Calculated properties

MgZnCuInS4 [I-4, #82] (shear strain of +4.5% between the [001] and [110] directions) was studied in LDA, where its E_strained − E_unstrained equals 5.049 meV atom⁻¹ and its shear stress σs equals 1.753 GPa.
Within r2SCAN+D3(BJ), NaLiCuPS4 [I-4] (-0.8% biaxial strain in the (001) plane) is found to have an E_strained − E_unstrained of 0.314 meV atom⁻¹ and an average in-plane normal stress (+ tensile, − compressive) of -0.330 GPa.
ordered Cd0.25Zn0.75Se0.25Te0.75 [Amm2, #38] (+1% (010) biaxial strain, out-of-plane dimension fixed) was studied in PET-OMAD-S (machine-learned potential), where its E_strained − E_unstrained equals 1.931 meV atom⁻¹ and its average in-plane normal stress (+ tensile, − compressive) equals 1.086 GPa.
Within GGA-PBEsol, chalcopyrite CdSnAs2 (biaxially strained by +1.6% in the (110) plane) is found to have an E_strained − E_unstrained of 4.383 meV atom⁻¹ and an average in-plane normal stress (+ tensile, − compressive) of 1.544 GPa.
Within MS2, MgZrIrIn [F-43m, #216] (ε_[110] = +3%, uniaxial) is found to have an E_strained − E_unstrained of 7.055 meV atom⁻¹ and a uniaxial tensile stress (negative in compression) of 4.369 GPa.
Within GGA-PBEsol, GeSi5 [Imm2, #44] (+3% strain along [001], no Poisson relaxation) is found to have an E_strained − E_unstrained of 8.403 meV atom⁻¹ and a uniaxial tensile stress (negative in compression) of 4.369 GPa.
Y2BiO2 [I4/mmm, #139] (+4.5% strain along [100], no Poisson relaxation) was studied in PET-OMat-S (machine-learned potential), where its E_strained − E_unstrained equals 16.31 meV atom⁻¹ and its uniaxial tensile stress (negative in compression) equals 5.644 GPa.
Ba2CuO2F [R-3m, #166] (biaxially strained by +2% in the (0001) plane) was studied in SevenNet-l3i5 (machine-learned potential), where its E_strained − E_unstrained equals 3.072 meV atom⁻¹ and its average in-plane normal stress (+ tensile, − compressive) equals 1.046 GPa.
Within MACE-MPA-0 (machine-learned potential), ordered Ge0.125Si0.875 [P-43m, #215] (ε_[111] = -1.2%, uniaxial) is found to have an E_strained − E_unstrained of 1.445 meV atom⁻¹ and a uniaxial tensile stress (negative in compression) of -1.863 GPa.
TiWCoCu [Pmmm, #47] (ε_[001] = +2%, uniaxial) was studied in MACE-MPA-0 (machine-learned potential), where its E_strained − E_unstrained equals 1.252 meV atom⁻¹ and its uniaxial tensile stress (negative in compression) equals 1.546 GPa.
Within r²SCAN, Zn3Se2Te [Imm2] (+3% biaxial strain in the (001) plane, other dimensions held) is found to have an E_strained − E_unstrained of 16.87 meV atom⁻¹ and an average in-plane normal stress (+ tensile, − compressive) of 3.430 GPa.
HfSnO4 [Cmmm, #65] (biaxially strained by -1.5% in the (100) plane) was studied in r²SCAN, where its E_strained − E_unstrained equals 10.65 meV atom⁻¹ and its average in-plane normal stress (+ tensile, − compressive) equals -9.137 GPa.
SiC [Cmmm, #65] (shear strain of +4.5% between the [010] and [100] directions) was studied in vdW-DF3-opt1, where its E_strained − E_unstrained equals 1.156 meV atom⁻¹ and its shear stress σs equals 0.602 GPa.
ordered Ga0.5Al0.5N [R3m, #160] (biaxially strained by +3.6% in the (0001) plane) was studied in GGA-PBEsol, where its E_strained − E_unstrained equals 37.10 meV atom⁻¹ and its average in-plane normal stress (+ tensile, − compressive) equals 14.59 GPa.
ordered SrLuCuSe1.5S1.5 [Cm, #8] (+3% strain along [010], no Poisson relaxation) was studied in r²SCAN, where its E_strained − E_unstrained equals 8.104 meV atom⁻¹ and its uniaxial tensile stress (negative in compression) equals 3.758 GPa.
Within PET-OMAD-S (machine-learned potential), K2YBiS4 [P2/m] (+1.5% uniaxial strain along [100]) is found to have an E_strained − E_unstrained of 1.254 meV atom⁻¹ and a uniaxial tensile stress (negative in compression) of 1.046 GPa.